Calculated properties

Formula	Symmetry	Functional	Lattice constant a [Å]	Lattice constant c [Å]	Density [g/cm³]	Mean distance to the nearest neighbour [Å]	Shortest distance between two atoms [Å]
Ti-Ni-Ag compound TiNiAg	I4mm	r2SCAN	3.169	8.654	8.193	2.568	2.509
V-Al compound V3Al	P4/mmm	r2SCAN	3.067	5.848	5.429	2.578	2.539